Computed values

Within r2SCAN shifted to the HSE06 gap, KPaO2S (space group P4mm) is found to have an onset of direct absorption at 1 per μm of 3.94 eV, a calculated onset above band gap of 0.29 eV, an onset of direct absorption at 10 per μm of 4.02 eV, a direct absorption at 589 nm of 0.00 per μm and an efficiency of an ideal solar cell 0.5 μm thick by direct absorption of 0.1 %. Within r2SCAN+U shifted to the HSE06 gap, Rb₂MnF₄ (space group I4/mmm) is found to have an onset of direct absorption at 1 per μm of 6.63 eV, a calculated onset above band gap of 1.69 eV, an onset of direct absorption at 10 per μm of 7.75 eV, a direct absorption at 589 nm of 0.00 per μm and an efficiency of an ideal solar cell 0.5 μm thick by direct absorption of 0.0 %. Within r2SCAN+rVV10 shifted to the HSE06 gap, CsRbK₂I₄ (space group P2/m) is found to have an onset of direct absorption at 1 per μm of 4.95 eV, a calculated onset above band gap of 0.02 eV, an onset of direct absorption at 10 per μm of 5.70 eV, a direct absorption at 589 nm of 0.00 per μm and an efficiency of an ideal solar cell 0.5 μm thick by direct absorption of 0.0 %. CoFeCrO₄ (space group Imma) was studied in r2SCAN+U shifted to the HSE06 gap, where its onset of direct absorption at 1 per μm equals 2.91 eV, its calculated onset above band gap equals 0.24 eV, its onset of direct absorption at 10 per μm equals 3.26 eV, its direct absorption at 589 nm equals 0.00 per μm and its efficiency of an ideal solar cell 0.5 μm thick by direct absorption equals 5.2 %. MgHg₃Cl₈ (space group R-3m) was studied in r2SCAN+rVV10 shifted to the HSE06 gap, where its onset of direct absorption at 1 per μm equals 3.99 eV, its calculated onset above band gap equals 0.59 eV, its onset of direct absorption at 10 per μm equals 4.54 eV, its direct absorption at 589 nm equals 0.00 per μm and its efficiency of an ideal solar cell 0.5 μm thick by direct absorption equals 0.2 %. Within r2SCAN shifted to the HSE06 gap, Ba2YbTaO6 (space group I4/m) is found to have an onset of direct absorption at 1 per μm of 5.03 eV, a calculated onset above band gap of 0.10 eV, an onset of direct absorption at 10 per μm of 5.10 eV, a direct absorption at 589 nm of 0.00 per μm and an efficiency of an ideal solar cell 0.5 μm thick by direct absorption of 0.0 %. Within r2SCAN shifted to the HSE06 gap, Na₂Pb(BO₃)₂ (space group R-3) is found to have an onset of direct absorption at 1 per μm of 3.90 eV, a calculated onset above band gap of 0.73 eV, an onset of direct absorption at 10 per μm of 4.24 eV, a direct absorption at 589 nm of 0.00 per μm and an efficiency of an ideal solar cell 0.5 μm thick by direct absorption of 0.1 %. FrRbAt₂ (space group R-3m) was studied in r2SCAN+rVV10 shifted to the HSE06 gap, where its onset of direct absorption at 1 per μm equals 3.85 eV, its calculated onset above band gap equals 0.02 eV, its onset of direct absorption at 10 per μm equals 4.72 eV, its direct absorption at 589 nm equals 0.00 per μm and its efficiency of an ideal solar cell 0.5 μm thick by direct absorption equals 0.2 %. Within r2SCAN+rVV10 shifted to the HSE06 gap, Na₂TlSbCl₆ (space group R3) is found to have an onset of direct absorption at 1 per μm of 4.17 eV, a calculated onset above band gap of 0.10 eV, an onset of direct absorption at 10 per μm of 4.23 eV, a direct absorption at 589 nm of 0.00 per μm and an efficiency of an ideal solar cell 0.5 μm thick by direct absorption of 0.0 %. K₃TlF₄ (space group I4/mmm) was studied in r2SCAN shifted to the HSE06 gap + spin-orbit coupling, where its onset of direct absorption at 1 per μm equals 4.64 eV, its calculated onset above band gap equals 0.01 eV, its onset of direct absorption at 10 per μm equals 4.79 eV, its direct absorption at 589 nm equals 0.00 per μm and its efficiency of an ideal solar cell 0.5 μm thick by direct absorption equals 0.0 %. Li₂HfBr₆ (space group P-31c) was studied in r2SCAN+rVV10 shifted to the HSE06 gap, where its onset of direct absorption at 1 per μm equals 4.47 eV, its calculated onset above band gap equals 0.15 eV, its onset of direct absorption at 10 per μm equals 4.61 eV, its direct absorption at 589 nm equals 0.00 per μm and its efficiency of an ideal solar cell 0.5 μm thick by direct absorption equals 0.0 %. K₂TaF₇ (space group Pnma) was studied in r2SCAN shifted to the HSE06 gap, where its onset of direct absorption at 1 per μm equals 8.09 eV, its calculated onset above band gap equals 0.10 eV, its onset of direct absorption at 10 per μm equals 8.67 eV, its direct absorption at 589 nm equals 0.00 per μm and its efficiency of an ideal solar cell 0.5 μm thick by direct absorption equals 0.0 %. Within r2SCAN+U shifted to the HSE06 gap, LaTiSi₂O₇ (space group C2) is found to have an onset of direct absorption at 1 per μm of 3.32 eV, a calculated onset above band gap of 0.08 eV, an onset of direct absorption at 10 per μm of 6.02 eV, a direct absorption at 589 nm of 0.00 per μm and an efficiency of an ideal solar cell 0.5 μm thick by direct absorption of 1.0 %. layered perovskite K₂MgF₄ was studied in r2SCAN shifted to the HSE06 gap, where its onset of direct absorption at 1 per μm equals 9.01 eV, its calculated onset above band gap equals 0.17 eV, its onset of direct absorption at 10 per μm equals 9.60 eV, its direct absorption at 589 nm equals 0.00 per μm and its efficiency of an ideal solar cell 0.5 μm thick by direct absorption equals 0.0 %. Within r2SCAN+rVV10 shifted to the HSE06 gap, Na₅IBr₄ (space group I4/mmm) is found to have an onset of direct absorption at 1 per μm of 5.08 eV, a calculated onset above band gap of 0.12 eV, an onset of direct absorption at 10 per μm of 6.05 eV, a direct absorption at 589 nm of 0.00 per μm and an efficiency of an ideal solar cell 0.5 μm thick by direct absorption of 0.0 %. Within r2SCAN+rVV10 shifted to the HSE06 gap, C₁₃H₁₁NNiO₆ (space group P-1) is found to have an onset of direct absorption at 1 per μm of 4.14 eV, a calculated onset above band gap of 0.02 eV, an onset of direct absorption at 10 per μm of 4.98 eV, a direct absorption at 589 nm of 0.00 per μm and an efficiency of an ideal solar cell 0.5 μm thick by direct absorption of 0.0 %. AuCr(SO₄)₂ (space group C2/m) was studied in r2SCAN+U shifted to the HSE06 gap, where its onset of direct absorption at 1 per μm equals 3.57 eV, its calculated onset above band gap equals 0.06 eV, its onset of direct absorption at 10 per μm equals 3.65 eV, its direct absorption at 589 nm equals 0.00 per μm and its efficiency of an ideal solar cell 0.5 μm thick by direct absorption equals 1.0 %. Within r2SCAN shifted to the HSE06 gap + spin-orbit coupling, LiPoO2Br (space group P21/m) is found to have an onset of direct absorption at 1 per μm of 3.71 eV, a calculated onset above band gap of 0.18 eV, an onset of direct absorption at 10 per μm of 3.77 eV, a direct absorption at 589 nm of 0.00 per μm and an efficiency of an ideal solar cell 0.5 μm thick by direct absorption of 0.5 %. Within r2SCAN shifted to the HSE06 gap, LiAg₅Cl₆ (space group C2/m) is found to have an onset of direct absorption at 1 per μm of 4.39 eV, a calculated onset above band gap of 1.69 eV, an onset of direct absorption at 10 per μm of 4.76 eV, a direct absorption at 589 nm of 0.00 per μm and an efficiency of an ideal solar cell 0.5 μm thick by direct absorption of 0.2 %. BaGd₂Sc₂O₇ (space group P4₂/mnm) was studied in r2SCAN shifted to the HSE06 gap, where its onset of direct absorption at 1 per μm equals 5.55 eV, its calculated onset above band gap equals 0.30 eV, its onset of direct absorption at 10 per μm equals 6.04 eV, its direct absorption at 589 nm equals 0.00 per μm and its efficiency of an ideal solar cell 0.5 μm thick by direct absorption equals 0.0 %. Ca2SiO4 (space group P21/m) was studied in r2SCAN shifted to the HSE06 gap, where its onset of direct absorption at 1 per μm equals 6.44 eV, its calculated onset above band gap equals 0.45 eV, its onset of direct absorption at 10 per μm equals 7.39 eV, its direct absorption at 589 nm equals 0.00 per μm and its efficiency of an ideal solar cell 0.5 μm thick by direct absorption equals 0.0 %. Within r2SCAN+rVV10 shifted to the HSE06 gap, C15H11IO2S (space group P-1) is found to have an onset of direct absorption at 1 per μm of 3.49 eV, a calculated onset above band gap of 0.04 eV, an onset of direct absorption at 10 per μm of 3.56 eV, a direct absorption at 589 nm of 0.00 per μm and an efficiency of an ideal solar cell 0.5 μm thick by direct absorption of 1.3 %. Within r2SCAN+U+rVV10 shifted to the HSE06 gap, Ag₂MnSnCl₆ (space group R-3) is found to have an onset of direct absorption at 1 per μm of 4.12 eV, a calculated onset above band gap of 0.30 eV, an onset of direct absorption at 10 per μm of 4.23 eV, a direct absorption at 589 nm of 0.00 per μm and an efficiency of an ideal solar cell 0.5 μm thick by direct absorption of 0.0 %. Ba₃CaTiWO₉ (space group P6₃mc) was studied in r2SCAN shifted to the HSE06 gap, where its onset of direct absorption at 1 per μm equals 4.64 eV, its calculated onset above band gap equals 0.22 eV, its onset of direct absorption at 10 per μm equals 5.05 eV, its direct absorption at 589 nm equals 0.00 per μm and its efficiency of an ideal solar cell 0.5 μm thick by direct absorption equals 0.0 %.